Compound	Symmetry	Functional	Bulk elastic modulus [GPa]
HfNb2C2	R-3m	DFT-r2SCAN	236
Zn3Ga2O6	R3m, no. 160	DFT-r2SCAN	178
DyAgO2	R-3m, no. 166	DFT-r2SCAN	119
HgSiSb2	I-42d	r2SCAN+rVV10	54
CuScSeS	P3m1, no. 156	DFT-r2SCAN	83
Ba3Lu2O6	Cmce, no. 64	DFT-r2SCAN	95
Mg30FeNbO32	P4/mmm, no. 123	r2SCAN+U	167
ReAl12	Im-3	DFT-r2SCAN	105